Compound, Case, Functional, Remark, Bond length Al-F [Å], Shortest bond length Al-O [Å], Longest bond length Al-O [Å], Bond length Al-O (to the adsorbate) [Å]
amorphous Al2O3 with a surface fluorine density of 7.2 nm⁻², "surface Al atom (bonded to F and 4 O, and to O of the adsorbate; 1.8 Å below the adsorbate-free surface's top heavy atom) beside intact adsorbed CoCp(CO)2, surface coverage 0.90 nm⁻²", r²SCAN+rVV10, "one small patch, and a learned potential made the glass; the surface is metastable, as it has a lower form; a bond of the surface opens", 1.81, 1.83, 2.08, 1.99